compound	case	theory	remark	energy barrier for polarization reversal [meV per formula unit]	relative energy of the reversed state (initial state = 0, dopants not redistributed) [meV per formula unit]	half of the polarisation reversal 2P_s along the c-axis [μC/cm2]
Pca21-phase Hf0.5Zr0.5O2 with lanthanum on 6.25% of its cation sites, 1.56% of its O sites vacant to compensate and a further 3.12% vacant without compensation	unstressed, one Hf15Zr15La2O61 SQS, uniform polarization inversion, SA-type oxygen displacement across the cation planes, Pbcm structure on the path	DFT-LDA	not checked against measurements	119.5	9.2	63.2